## RbNaLi<sub>6</sub>Si<sub>2</sub>O<sub>8</sub>(20-3) slab [No. 12], outermost layer Li (out of Li<sub>2</sub>Si), subsurface Rb<sub>0.5</sub>O<sub>2</sub> (out of RbNaLi<sub>2</sub>O<sub>6</sub>), O, LiSi (out of Li<sub>2</sub>Si), Li (out of Li<sub>2</sub>Si), Rb<sub>0.5</sub>NaLi<sub>2</sub>O<sub>4</sub> (out of RbNaLi<sub>2</sub>O<sub>6</sub>), O, LiSi (out of Li<sub>2</sub>Si) and Li<sub>2</sub>Si, from the bulk band edges
DFT-r2SCAN results
electron affinity: -0.57 eV